Relaxed structures from a DFT study of Te on Sb's site at the Ga core of the 30° Shockley partial in GaSb (F-43m)

They can include metastable forms and reference structures, such as a clean host or a free molecule. Learned potentials proposed many of the starting structures, and made any amorphous part.

The defect in the dipole's cell (Ga288Sb287Te, charge +1), relaxed in r2SCAN:
576
Lattice="23.1983 -21.2788 1.0439 21.9976 21.2788 -0.9209 0 0 17.3492" pbc="T T T"
Sb 13.517 10.18 -0.387
Ga 31.075 11.066 -0.314
Sb 18.604 6.639 -0.197
Sb 26.126 6.627 -0.165
Ga 21.114 7.513 -0.163
Ga 28.621 7.506 -0.222
Sb 21.086 10.168 -0.176
Sb 28.592 10.156 -0.227
Ga 23.592 11.047 -0.171
Ga 16.044 11.052 -0.248
Sb 16.073 13.717 -0.217
Ga 26.094 14.587 -0.164
Sb 23.702 3.085 -0.079
Ga 18.67 3.986 -0.126
Ga 26.191 3.976 -0.103
Sb 23.594 13.703 -0.132
Ga 18.596 14.595 -0.143
Sb 26.121 17.242 -0.084
Sb 18.662 17.253 -0.054
Ga 21.184 18.154 -0.026
Sb 14.02 -0.482 0.15
Ga 23.822 0.434 0.052
Ga 16.462 0.451 0.059
Ga 14.037 -3.145 0.305
Ga 29.05 -3.114 0.283
Sb 31.691 -7.508 0.439
Ga 11.611 -6.828 0.501
Ga 34.21 -6.58 0.537
Sb 11.629 -4.215 0.509
Sb 34.243 -3.883 0.463
Sb 9.08 -7.582 0.64
Ga 6.609 -3.132 0.773
Ga 36.797 -3.03 0.933
Sb 6.651 -0.455 0.934
Ga 4.215 0.479 1.047
Sb 44.598 -0.458 1.181
Ga 42.124 0.449 1.246
Sb 4.568 3.12 1.306
Sb 36.946 -0.387 1.41
Ga 7.123 3.986 1.376
Sb 7.18 6.648 1.48
Ga 37.325 4.063 1.622
Sb 37.359 6.699 1.657
Ga 9.717 7.496 1.693
Sb 12.361 3.044 1.832
Sb 34.84 3.224 1.83
Ga 32.362 7.564 1.796
Sb 32.343 10.202 1.824
Ga 12.256 11.094 1.754
Ga 14.866 3.976 1.949
Sb 14.811 6.636 1.863
Sb 29.889 6.631 1.931
Sb 17.312 10.176 1.935
Sb 10.368 -0.676 2.005
Ga 29.941 3.975 2.007
Sb 22.372 6.626 2.015
Ga 17.329 7.517 1.956
Ga 24.872 7.507 2.006
Sb 24.842 10.159 1.994
Ga 27.34 11.037 1.95
Ga 19.827 11.053 1.99
Sb 19.842 13.711 2.029
Sb 27.333 13.687 1.985
Ga 22.352 14.596 2.047
Sb 32.541 -0.445 2.138
Sb 19.939 3.092 2.067
Sb 27.457 3.089 2.065
Ga 22.439 3.974 2.078
Sb 22.403 17.252 2.136
Ga 24.91 18.15 2.113
Sb 25.12 -0.458 2.213
Ga 20.095 0.444 2.243
Ga 27.605 0.439 2.182
Ga 22.77 -17.266 2.349
Sb 17.609 -0.449 2.289
Ga 12.737 0.437 2.263
Sb 20.266 -18.166 2.381
Sb 22.835 -14.611 2.429
Ga 25.346 -13.728 2.442
Ga 22.829 -6.643 2.442
Sb 22.765 -3.989 2.372
Ga 17.754 -3.102 2.396
Ga 25.265 -3.109 2.38
Ga 17.854 -13.705 2.494
Sb 17.855 -11.057 2.52
Sb 25.368 -11.07 2.474
Ga 20.353 -10.176 2.473
Ga 27.883 -10.193 2.522
Sb 20.328 -7.524 2.456
Sb 27.874 -7.533 2.496
Ga 15.315 -6.662 2.536
Sb 15.273 -4.008 2.482
Sb 30.346 -3.989 2.487
Ga 32.853 -3.069 2.545
Ga 30.389 -6.65 2.581
Ga 10.338 -3.265 2.615
Sb 32.942 -11.101 2.687
Ga 12.851 -10.221 2.659
Sb 12.836 -7.58 2.693
Sb 35.479 -7.503 2.744
Ga 34.826 0.713 2.662
Ga 7.826 -6.715 2.826
Sb 7.843 -4.072 2.887
Ga 38.013 -6.656 2.983
Ga 8.112 0.451 2.994
Sb 38.072 -3.995 3.076
Ga 40.621 -3.126 3.169
Sb 3.051 -0.46 3.22
Ga 0.579 0.455 3.286
Sb 40.896 -0.472 3.402
Ga 38.433 0.399 3.506
Sb 8.433 3.066 3.531
Sb 38.545 3.089 3.732
Ga 36.115 7.564 3.845
Ga 10.999 3.882 3.924
Sb 10.995 6.573 3.894
Ga 33.627 4.178 3.985
Sb 33.593 6.783 3.977
Ga 13.514 7.5 4.005
Sb 13.517 10.18 3.952
Ga 31.095 11.054 4.018
Sb 18.597 6.631 4.142
Ga 28.634 7.515 4.107
Sb 28.6 10.165 4.106
Ga 16.04 11.06 4.091
Sb 16.061 13.727 4.124
Sb 16.151 3.091 4.162
Sb 31.211 3.095 4.156
Ga 18.664 3.976 4.216
Ga 26.198 3.974 4.23
Sb 26.14 6.626 4.169
Ga 21.108 7.51 4.176
Sb 21.086 10.166 4.16
Ga 23.593 11.05 4.166
Sb 23.604 13.707 4.203
Ga 18.586 14.596 4.202
Ga 26.109 14.593 4.172
Sb 26.158 17.252 4.249
Ga 31.269 0.418 4.307
Sb 23.71 3.088 4.256
Sb 18.643 17.254 4.298
Ga 21.162 18.152 4.32
Sb 21.39 -0.45 4.397
Sb 28.804 -0.458 4.392
Ga 16.294 0.447 4.429
Ga 23.873 0.438 4.375
Sb 24.001 -18.161 4.511
Ga 26.523 -17.263 4.527
Ga 21.507 -3.102 4.531
Sb 13.793 -0.477 4.545
Ga 19.028 -17.268 4.57
Sb 19.087 -14.612 4.643
Sb 26.596 -14.607 4.615
Ga 21.587 -13.724 4.607
Sb 21.6 -11.067 4.639
Ga 24.106 -10.186 4.639
Sb 24.087 -7.53 4.62
Ga 26.596 -6.655 4.649
Ga 19.077 -6.644 4.627
Sb 19.017 -3.992 4.562
Sb 26.538 -3.999 4.57
Ga 14.011 -3.126 4.646
Ga 29.041 -3.103 4.615
Ga 29.12 -13.729 4.682
Sb 29.156 -11.064 4.705
Ga 16.608 -10.179 4.7
Sb 16.584 -7.531 4.69
Sb 14.122 -11.083 4.794
Ga 31.681 -10.185 4.828
Sb 31.697 -7.507 4.773
Ga 11.549 -6.652 4.847
Sb 34.249 -3.883 4.774
Ga 34.217 -6.571 4.871
Sb 11.524 -3.982 4.861
Sb 9.074 -7.577 4.976
Ga 6.67 -3.145 5.104
Ga 36.82 -3.078 5.245
Sb 6.917 -0.479 5.211
Ga 34.902 0.703 5.176
Ga 4.417 0.451 5.338
Sb 44.514 -0.459 5.555
Ga 42.039 0.451 5.635
Sb 4.596 3.109 5.633
Sb 37.186 -0.46 5.687
Ga 7.138 3.978 5.694
Sb 7.192 6.643 5.804
Ga 37.349 4.067 5.914
Sb 37.368 6.702 5.989
Ga 9.723 7.496 6.023
Sb 34.879 3.202 6.069
Ga 12.255 11.097 6.092
Sb 12.321 3.026 6.189
Sb 14.798 6.621 6.207
Ga 32.353 7.581 6.178
Sb 32.341 10.215 6.184
Ga 14.846 3.954 6.295
Ga 29.932 3.99 6.298
Sb 22.376 6.627 6.349
Sb 29.881 6.643 6.272
Ga 17.319 7.508 6.294
Ga 24.876 7.505 6.337
Sb 17.308 10.169 6.269
Sb 24.842 10.156 6.329
Ga 19.826 11.047 6.326
Ga 27.34 11.031 6.287
Sb 27.328 13.68 6.328
Sb 32.746 -0.38 6.404
Sb 19.947 3.093 6.402
Sb 27.453 3.091 6.404
Ga 22.446 3.974 6.414
Sb 19.845 13.705 6.362
Ga 22.356 14.594 6.379
Ga 24.92 18.155 6.437
Ga 20.124 0.445 6.54
Ga 27.567 0.439 6.548
Sb 22.413 17.251 6.463
Sb 17.645 -0.454 6.56
Sb 25.093 -0.458 6.577
Sb 20.252 -18.164 6.724
Ga 22.76 -17.264 6.691
Sb 22.764 -3.99 6.714
Ga 17.757 -3.106 6.72
Ga 25.262 -3.109 6.717
Sb 22.83 -14.608 6.77
Ga 17.861 -13.702 6.825
Ga 25.34 -13.718 6.782
Sb 25.37 -11.061 6.811
Ga 20.355 -10.175 6.814
Sb 20.327 -7.522 6.8
Sb 27.885 -7.521 6.831
Ga 22.827 -6.644 6.783
Sb 15.277 -4.011 6.802
Sb 30.373 -3.962 6.809
Ga 12.569 0.421 6.763
Sb 17.857 -11.054 6.86
Ga 27.886 -10.182 6.861
Ga 15.322 -6.663 6.861
Ga 30.403 -6.629 6.91
Ga 32.884 -3.017 6.851
Sb 32.943 -11.102 7.023
Ga 12.852 -10.221 6.961
Sb 12.841 -7.582 6.958
Sb 35.473 -7.501 7.083
Ga 10.308 -3.26 7.14
Ga 7.821 -6.726 7.17
Ga 38.003 -6.651 7.334
Sb 7.819 -4.087 7.26
Sb 38.048 -3.987 7.437
Ga 40.593 -3.115 7.519
Sb 3.107 -0.453 7.481
Ga 7.939 0.477 7.5
Ga 0.632 0.456 7.565
Sb 10.291 -0.668 7.752
Sb 40.773 -0.452 7.796
Ga 38.291 0.489 7.932
Sb 8.394 3.089 7.887
Sb 38.517 3.146 8.079
Sb 10.985 6.581 8.236
Ga 36.115 7.57 8.177
Ga 10.977 3.894 8.273
Ga 33.639 4.021 8.282
Sb 33.628 6.674 8.299
Ga 13.508 7.504 8.345
Sb 13.516 10.183 8.289
Ga 28.622 7.507 8.448
Sb 28.593 10.157 8.446
Ga 16.043 11.053 8.427
Ga 31.076 11.068 8.36
Ga 31.388 0.486 8.534
Sb 16.169 3.089 8.497
Sb 31.176 3.127 8.476
Ga 18.671 3.986 8.548
Sb 18.605 6.639 8.477
Sb 26.129 6.626 8.509
Ga 21.115 7.514 8.511
Sb 21.087 10.168 8.498
Ga 23.593 11.047 8.503
Sb 16.071 13.718 8.456
Sb 23.594 13.703 8.542
Ga 18.595 14.595 8.532
Ga 26.094 14.586 8.51
Sb 23.707 3.086 8.596
Ga 26.197 3.975 8.566
Sb 26.122 17.241 8.59
Sb 18.66 17.254 8.62
Ga 21.183 18.154 8.649
Sb 21.342 -0.45 8.749
Sb 28.906 -0.448 8.686
Ga 23.831 0.434 8.727
Ga 16.462 0.451 8.733
Sb 24.013 -18.161 8.839
Sb 14.02 -0.482 8.824
Ga 19.026 -17.264 8.914
Ga 26.534 -17.265 8.852
Sb 26.602 -14.608 8.942
Ga 21.585 -13.722 8.947
Sb 19.003 -3.987 8.902
Sb 26.55 -3.989 8.902
Ga 21.496 -3.101 8.869
Ga 29.057 -3.098 8.934
Sb 19.083 -14.608 8.983
Ga 29.128 -13.739 9.011
Sb 21.605 -11.065 8.977
Sb 29.158 -11.071 9.039
Ga 16.597 -10.183 9.038
Ga 24.11 -10.182 8.977
Sb 16.569 -7.531 9.031
Sb 24.096 -7.525 8.956
Ga 19.063 -6.641 8.967
Ga 26.605 -6.647 8.982
Ga 14.038 -3.144 8.979
Sb 14.099 -11.061 9.131
Sb 31.691 -7.507 9.108
Sb 34.228 -3.88 9.105
Ga 31.68 -10.186 9.163
Ga 11.612 -6.827 9.175
Ga 34.208 -6.569 9.21
Sb 11.63 -4.214 9.184
Sb 9.08 -7.581 9.315
Ga 6.61 -3.133 9.447
Ga 36.775 -3.045 9.601
Sb 6.651 -0.455 9.609
Ga 4.215 0.479 9.722
Sb 44.596 -0.458 9.858
Ga 42.122 0.449 9.923
Sb 4.568 3.12 9.981
Sb 36.957 -0.399 10.073
Ga 7.124 3.987 10.051
Sb 7.181 6.649 10.154
Ga 37.33 4.062 10.289
Sb 37.36 6.699 10.329
Ga 9.717 7.498 10.368
Ga 12.254 11.098 10.431
Sb 12.361 3.044 10.506
Sb 34.836 3.241 10.485
Sb 14.811 6.637 10.537
Ga 32.362 7.57 10.467
Sb 32.343 10.207 10.499
Ga 14.866 3.977 10.623
Sb 29.888 6.644 10.608
Ga 17.329 7.518 10.631
Sb 17.312 10.177 10.609
Ga 27.341 11.037 10.624
Sb 10.368 -0.676 10.678
Sb 19.94 3.093 10.741
Sb 27.461 3.092 10.739
Ga 29.939 3.991 10.662
Sb 22.373 6.627 10.689
Ga 24.873 7.507 10.678
Sb 24.842 10.159 10.668
Ga 19.828 11.053 10.664
Sb 19.842 13.711 10.703
Sb 27.333 13.687 10.659
Ga 22.353 14.596 10.722
Sb 32.528 -0.451 10.78
Ga 27.624 0.441 10.839
Ga 22.44 3.974 10.75
Sb 22.404 17.252 10.81
Ga 24.911 18.15 10.787
Sb 25.135 -0.454 10.889
Ga 12.736 0.437 10.937
Ga 20.095 0.445 10.916
Ga 22.77 -17.265 11.024
Sb 22.769 -3.987 11.046
Ga 25.27 -3.106 11.048
Sb 17.61 -0.449 10.963
Sb 20.266 -18.166 11.056
Sb 22.835 -14.61 11.104
Ga 25.347 -13.727 11.116
Sb 25.369 -11.068 11.148
Ga 20.355 -10.175 11.148
Sb 20.33 -7.522 11.131
Ga 22.831 -6.641 11.115
Sb 30.345 -3.987 11.146
Ga 17.754 -3.102 11.07
Ga 17.855 -13.704 11.167
Sb 17.856 -11.056 11.194
Ga 27.884 -10.191 11.195
Sb 27.875 -7.531 11.168
Ga 15.316 -6.66 11.21
Ga 30.39 -6.649 11.249
Sb 15.274 -4.007 11.157
Ga 32.852 -3.071 11.198
Ga 34.813 0.713 11.239
Ga 12.852 -10.218 11.334
Ga 10.338 -3.264 11.29
Sb 32.942 -11.099 11.361
Sb 12.837 -7.577 11.368
Sb 35.476 -7.497 11.417
Ga 7.827 -6.715 11.501
Sb 7.843 -4.072 11.562
Ga 38.012 -6.658 11.658
Sb 38.069 -3.995 11.742
Ga 8.112 0.451 11.668
Ga 40.619 -3.126 11.843
Sb 3.051 -0.461 11.895
Ga 0.579 0.455 11.961
Sb 40.889 -0.471 12.079
Ga 38.423 0.397 12.183
Sb 8.434 3.066 12.205
Sb 38.543 3.088 12.403
Ga 36.119 7.566 12.517
Ga 10.999 3.882 12.598
Sb 10.996 6.573 12.569
Sb 33.595 6.792 12.649
Sb 13.518 10.18 12.626
Ga 33.645 4.19 12.654
Ga 13.515 7.5 12.68
Ga 31.094 11.055 12.694
Sb 16.15 3.091 12.836
Sb 31.214 3.139 12.83
Sb 18.597 6.631 12.816
Sb 26.138 6.629 12.844
Ga 21.108 7.511 12.85
Ga 28.632 7.52 12.783
Sb 21.087 10.166 12.835
Sb 28.599 10.169 12.783
Ga 23.594 11.05 12.841
Ga 16.04 11.06 12.766
Sb 16.062 13.727 12.798
Ga 26.109 14.593 12.846
Ga 31.239 0.477 12.885
Sb 23.708 3.089 12.93
Ga 18.664 3.976 12.89
Ga 26.195 3.977 12.899
Sb 23.605 13.707 12.877
Ga 18.587 14.596 12.876
Sb 26.158 17.252 12.924
Ga 23.874 0.439 13.045
Sb 18.642 17.254 12.972
Ga 21.162 18.152 12.993
Sb 28.804 -0.46 13.077
Sb 21.391 -0.45 13.07
Ga 16.293 0.446 13.102
Sb 24.001 -18.161 13.186
Ga 19.029 -17.269 13.244
Ga 26.523 -17.262 13.202
Sb 19.018 -3.991 13.237
Sb 26.539 -3.996 13.243
Ga 21.508 -3.102 13.204
Sb 13.793 -0.477 13.219
Sb 19.086 -14.612 13.317
Sb 26.597 -14.606 13.289
Ga 21.588 -13.723 13.282
Sb 21.601 -11.066 13.314
Ga 24.108 -10.184 13.313
Sb 24.089 -7.527 13.295
Ga 26.6 -6.653 13.322
Ga 19.078 -6.643 13.301
Ga 14.011 -3.126 13.32
Ga 29.046 -3.107 13.274
Ga 29.121 -13.728 13.356
Sb 29.157 -11.063 13.379
Ga 16.609 -10.178 13.374
Sb 16.585 -7.531 13.364
Sb 31.697 -7.505 13.444
Sb 34.256 -3.872 13.432
Sb 14.123 -11.081 13.468
Ga 31.683 -10.185 13.503
Ga 11.549 -6.652 13.522
Ga 34.216 -6.571 13.55
Sb 11.524 -3.982 13.536
Sb 9.074 -7.576 13.652
Ga 34.966 0.758 13.74
Ga 6.67 -3.145 13.778
Ga 36.831 -3.088 13.921
Sb 6.918 -0.479 13.885
Ga 4.418 0.451 14.012
Sb 44.512 -0.459 14.229
Ga 42.037 0.451 14.31
Sb 4.596 3.109 14.307
Sb 37.181 -0.47 14.376
Ga 7.139 3.978 14.369
Sb 7.192 6.643 14.479
Ga 37.351 4.059 14.588
Sb 37.364 6.696 14.663
Ga 9.724 7.495 14.698
Sb 34.869 3.207 14.752
Ga 12.256 11.094 14.766
Sb 12.321 3.025 14.863
Sb 14.798 6.62 14.88
Sb 29.88 6.646 14.95
Ga 32.355 7.578 14.855
Sb 17.309 10.169 14.943
Sb 32.341 10.212 14.859
Ga 14.846 3.953 14.969
Ga 29.92 3.994 14.979
Sb 22.374 6.627 15.024
Ga 17.319 7.507 14.968
Ga 24.874 7.506 15.012
Sb 24.841 10.157 15.005
Ga 19.826 11.046 15
Ga 27.339 11.033 14.964
Sb 19.846 13.705 15.036
Sb 27.327 13.682 15.004
Te 32.719 -0.382 15.08
Sb 19.945 3.093 15.076
Sb 27.444 3.095 15.079
Ga 22.443 3.975 15.088
Ga 22.357 14.594 15.054
Sb 22.413 17.251 15.136
Ga 24.92 18.156 15.111
Sb 17.643 -0.454 15.234
Sb 25.086 -0.46 15.25
Ga 20.121 0.444 15.212
Ga 27.554 0.447 15.222
Sb 20.251 -18.163 15.4
Ga 22.761 -17.263 15.366
Sb 22.83 -14.607 15.444
Sb 22.762 -3.991 15.389
Ga 17.756 -3.107 15.394
Ga 25.262 -3.111 15.391
Ga 12.569 0.42 15.438
Ga 17.859 -13.705 15.5
Ga 25.342 -13.717 15.456
Sb 17.856 -11.057 15.535
Sb 25.371 -11.059 15.486
Ga 20.354 -10.176 15.488
Ga 27.89 -10.181 15.536
Sb 20.326 -7.524 15.475
Sb 27.887 -7.517 15.507
Ga 15.322 -6.665 15.535
Ga 22.827 -6.645 15.458
Sb 15.277 -4.012 15.476
Sb 30.352 -3.959 15.488
Ga 32.893 -3.123 15.548
Ga 12.852 -10.223 15.636
Sb 12.84 -7.584 15.633
Ga 30.41 -6.635 15.587
Sb 32.944 -11.102 15.697
Sb 35.475 -7.502 15.757
Ga 7.82 -6.726 15.845
Ga 10.308 -3.26 15.815
Sb 7.819 -4.087 15.935
Ga 38.006 -6.654 16.01
Sb 38.052 -3.989 16.116
Ga 40.596 -3.114 16.194
Sb 3.108 -0.453 16.155
Ga 0.633 0.456 16.238
Ga 7.939 0.477 16.174
Sb 10.291 -0.669 16.427
Sb 40.768 -0.45 16.47
Ga 38.286 0.494 16.624
Sb 8.394 3.089 16.562
Sb 38.515 3.149 16.759
Ga 10.977 3.894 16.948
Sb 10.985 6.58 16.911
Ga 36.114 7.565 16.854
Ga 33.645 4.01 16.984
Sb 33.628 6.666 16.975
Ga 13.509 7.501 17.018
Sb 31.177 3.123 17.147
Sb 16.169 3.088 17.171
Ga 31.326 0.486 17.314
Sb 21.336 -0.451 17.422
Sb 28.864 -0.469 17.364
Sb 24.013 -18.161 17.514
Ga 26.534 -17.265 17.526
Ga 21.494 -3.103 17.544
Ga 19.025 -17.263 17.59
Sb 26.602 -14.608 17.617
Ga 21.584 -13.722 17.622
Sb 24.093 -7.528 17.631
Ga 19.061 -6.643 17.641
Sb 19.002 -3.989 17.576
Sb 26.541 -3.995 17.58
Sb 19.082 -14.608 17.659
Ga 29.128 -13.739 17.686
Sb 21.604 -11.066 17.652
Sb 29.158 -11.071 17.714
Ga 16.595 -10.185 17.712
Ga 24.11 -10.184 17.652
Sb 16.567 -7.534 17.705
Ga 26.603 -6.652 17.66
Sb 14.097 -11.066 17.805
Ga 31.681 -10.189 17.838
